Experimentally, Mg0.5Zn0.5O (alloy) has a band gap of 4.5 eV (film). HSE06@PBE predicts that MgZnO2(11-20) (R3m) (6.5 Å film) has a calculated band gap of 3.70 eV.